DFT results

According to GGA-PBEsol, the (0 0 1) facet of monoclinic ZrF4 (zirconium(IV) fluoride) (No. 14) (thickness t = 11.5 Å) has a surface energy of 0.57 J m-2. According to PET-MAD-S 1.6 (machine-learned potential), the tetragonal Al2Hf3 (1 0 0) surface (No. 136) (thickness t = 7.5 Å) has a surface energy of 2.20 J m-2. According to AM05, the hexagonal ZnV2N (10-10) surface (No. 194) (thickness t = 5.0 Å) (remark: doubtful: it includes the strain energy of another functional's geometry) has a surface energy of 2.81 J m-2. According to rVV10, the trigonal GaYN2 (11-20) surface (No. 156) (thickness t = 3.5 Å) (remark: doubtful: it includes the strain energy of another functional's geometry) has a surface energy of 1.08 J m-2.